DFT results

otherwise pristine 2×1-reconstructed silicon (001) surface, band of the bend of GeH bonded to Ge and two Si (2 modes per cell) at the reacting site before the step Cl* + H* → HCl(g) (at the two atoms of one dimer (Ge-Cl and Ge-H)), cell area 2.4 nm² by r2SCAN+rVV10 -> harmonic wavenumber (intensity-weighted mean) 562 cm-1, harmonic wavenumber with D in place of H 402 cm-1
amorphous SiO<sub>2</sub> with a surface OH density of 4.1 nm⁻², band of the antisymmetric deformation of CH3 bonded to N (the lower in wavenumber of 2 such; 2 modes per cell) at the reacting site after the step O-H* + O-Hf(NEtMe)3* → (O)2Hf(NEtMe)2* + HNEtMe (earlier: Hf(NEtMe)4 binds at O-H and loses NEtMe as HNEtMe), cell area 1.5 nm² by PBEsol (remark: such values missed their lab check in r2SCAN+rVV10; one small patch, and a learned potential made the glass; the product may have lower forms) -> harmonic wavenumber (intensity-weighted mean) 1388 cm-1